DFT results

HSE run on orthorhombic TaW5 in Cmmm, no. 65, at p = 3 GPa finished: density of states within about 0.2 eV of the Fermi level = 0.262 states/eV per atom
AM05+SOC run on MgAgSn in F-43m finished: density of states within about 0.2 eV of the Fermi level = 0.353 states/eV per atom, mean Fermi velocity = 9.642 10⁵ m/s
HSE03 run on orthorhombic Mo2CSi in Imm2, no. 44 (remark: doubtful: the cells may differ in a second way, such as a distortion that only some of them made, so their differences needn't come from the stated change) finished: density of states within about 0.2 eV of the Fermi level = 0.460 states/eV per atom, mean Fermi velocity = 4.567 10⁵ m/s
OFR2 run on rhombohedral Ta2TiWC3 in R3m, no. 160 finished: density of states within about 0.2 eV of the Fermi level = 0.485 states/eV per atom